Computed values

| Formula | Symmetry | Case | Functional | Remark | Isotropic hyperfine parameter a for ²⁷Al [MHz] | ²⁷Al anisotropic hyperfine constant b (A∥ = a + 2b) [MHz] |
|---|---|---|---|---|---|---|
| wurtzite aluminum nitride | P6_3mc | defect pair of a hafnium-for-aluminum substitution and a zirconium-for-aluminum substitution, charge -1, spin 1/2, about Cs symmetry, nucleus: Al with 4 N at 1.80 to 1.92 Å, 3.22 Å from the atom with the most spin, mean of 2 alike | DD-PBE0 on HSE06 geometries | the isotropic part lacks core polarization | 25.2 | 1.46 |
| corundum (alumina) | - | defect pair of a germanium-for-aluminum substitution and a zirconium-for-aluminum substitution, charge +1, spin 1/2, about C3 symmetry, nucleus: Al with 6 O at 1.82 to 2.03 Å, 3.76 Å from the atom with the most spin, mean of 3 alike | PBEsol on HSE06 geometries | this charge is never the stable one; the isotropic part lacks core polarization | 10.1 | 0.94 |